First-principles data

Crystal; Symmetry; Functional; Net magnetic moment [μB per atom]
iron telluride (Fe5Te4); P4mm, #99; DFT-r2SCAN; 0.00